First-principles data

r²SCAN+rVV10 gives a single Zn adatom at a close-packed step of Al(100) a nearest-neighbor Al distance at the step foot of 2.56 angstrom and a magnitude of the Hirshfeld spin moment at the step's foot of 0.00 μ_B.